r²SCAN predicts that cubic Ca<sub>2</sub>AuAs (space group No. 225) (at 300 K) has an upper cut-off frequency enclosing 50% of the integrated spectral thermal conductivity κ(ω) for 100 nm grains of 109 cm^-1 and an upper cut-off frequency enclosing 90% of the integrated spectral thermal conductivity κ(ω) for 100 nm grains of 189 cm^-1.